First-principles data

Calculations on cubic Mn4 Ti1 W3 in Im3̄m with r2SCAN yield a crystal density of 12.96 g/cm3, an energy relative to competing phases of 157 meV per atom, a crystal binding energy relative to isolated atoms of 5.08 eV per atom and a DOS at E_F of 0.57 per eV per atom.
Calculations on monoclinic B2 Ta7 in C2/m with r2SCAN yield a crystal density of 15.38 g/cm3, an energy relative to competing phases of 144 meV per atom, a crystal binding energy relative to isolated atoms of 7.84 eV per atom and a DOS at E_F of 0.56 per eV per atom.
With r2SCAN, we obtain for trigonal C1 Sn2 in P3m1 a crystal density of 4.89 g/cm3, an energy relative to competing phases of 50 meV per atom, a crystal binding energy relative to isolated atoms of 4.66 eV per atom and a DOS at E_F of 0.07 per eV per atom.
Calculations on monoclinic Li8 S14 V5 in P2₁/m with r2SCAN yield a crystal density of 2.86 g/cm3, an energy relative to competing phases of 52 meV per atom and a crystal binding energy relative to isolated atoms of 4.08 eV per atom.
Calculations on tetragonal Ge1 Zr3 in P4₂/n with r2SCAN yield a crystal density of 6.81 g/cm3, an energy relative to competing phases of 8 meV per atom, a crystal binding energy relative to isolated atoms of 5.83 eV per atom and a DOS at E_F of 0.99 per eV per atom.
With r2SCAN, we obtain for Nb4Mn6ZnGa in P-3m1 a crystal density of 7.82 g/cm3, an energy relative to competing phases of 21 meV per atom, a crystal binding energy relative to isolated atoms of 4.25 eV per atom and a DOS at E_F of 0.63 per eV per atom.
Calculations on orthorhombic Cu3 Mg1 O12 Si4 in Pmc2₁ with r²SCAN+U yield a crystal density of 3.66 g/cm3 and an energy relative to competing phases of 41 meV per atom.
With r²SCAN+rVV10, we obtain for monoclinic Au1 Se3 V1 in P2₁/m a crystal density of 7.02 g/cm3, an energy relative to competing phases of 33 meV per atom, a crystal binding energy relative to isolated atoms of 3.89 eV per atom and a DOS at E_F of 0.17 per eV per atom.
Calculations on YPSe3 in P21/c with r²SCAN+rVV10 yield a crystal density of 4.81 g/cm3, an energy relative to competing phases of 61 meV per atom and a crystal binding energy relative to isolated atoms of 4.29 eV per atom.
Calculations on cubic N5 W1 Y3 in P4̄3m with r2SCAN yield a crystal density of 6.32 g/cm3, an energy relative to competing phases of 179 meV per atom and a crystal binding energy relative to isolated atoms of 6.29 eV per atom.
Calculations on rhombohedral C1 Hf1 Zr2 in R3̄m with r2SCAN yield a crystal density of 8.34 g/cm3, an energy relative to competing phases of 38 meV per atom, a crystal binding energy relative to isolated atoms of 6.88 eV per atom and a DOS at E_F of 0.50 per eV per atom.
Calculations on orthorhombic As1 Fe1 Nb1 Ni1 in Pmm2 with r²SCAN+rVV10 yield a crystal density of 8.24 g/cm3, an energy relative to competing phases of 108 meV per atom, a crystal binding energy relative to isolated atoms of 5.28 eV per atom and a DOS at E_F of 0.49 per eV per atom.